compound; system; theory; remark; result
Si₀.₅Ge₀.₅(100) with coadsorbed OH (on every dimer Si) and H (on every dimer Ge) in an alternating-side pattern along the row; etch step (*Ge)2(*GeH)Si(OH) + HF(g) + HF(g) → (*Ge)2(*GeH)SiF + HF(g) + H2O(g) (HF replacing OH, with a second HF as the proton's relay), 1.22 nm² slab cell, reaction at the Si with starting bonds of 1.66 Å to O and 2.39, 2.39 and 2.46 Å to Ge, of which the 1.66 Å one is cleaved; HSE06-D3(BJ)//r2SCAN+rVV10 with a ωB97M-V cluster correction; "not checked against measurements; one random arrangement of the alloy"; "combined adsorption energy E_ads of both molecules in the pre-reaction complex (negative if favourable) -1.07 eV; overall reaction energy (isolated reactants to isolated products) -0.36 eV; relative energy of the adsorbed product state (separated reactants = 0) -1.22 eV; ΔE_des for removal of both gas-phase products 0.85 eV"
amorphous InGaZnO4 (cooled at 270 K/ps); "Ga atom (bonded to 4 O; 3.56 Å from the defect) at interstitial H (charge +1; as a hydroxyl; nearest metals Zn at 2.4 Å, Zn at 2.6 Å, In at 2.7 Å, Ga at 3.0 Å and In at 3.0 Å)"; r2SCAN; "such values missed their lab check; a learned potential made the glass; includes a lasting rearrangement of the glass"; "NQCC C_Q for Ga-71 -21.8 MHz; asymmetry ηQ of the quadrupole coupling tensor 0.88"
amorphous AlF₃ model; reaction Al* + 3 F* + 3 SiI4(g) → Al vacancy + AlI3(g) + 3 SiFI3(g) at a top Al atom (originally bonded to 5 F), 1.39 nm² surface cell; RPBE//r2SCAN+rVV10; "r2SCAN+rVV10 missed its lab check on which materials etch; one site of one small amorphous model"; energy change of the overall reaction per etched atom 1.81 eV
amorphous phase of In-Ga-Zn-O with 1:4:1 cation stoichiometry; "O atom (bonded to 3 Ga; 2.92 Å from the defect) at interstitial H (charge +1; as a hydroxyl; nearest metals Ga at 2.5 Å, Ga at 2.5 Å, Ga at 2.7 Å, Ga at 2.7 Å and Ga at 2.8 Å)"; LAK on r2SCAN geometries; "such values missed their lab check; a learned potential made the glass"; ¹⁷O quadrupole coupling C_Q (eQV_zz/h) 5.48 MHz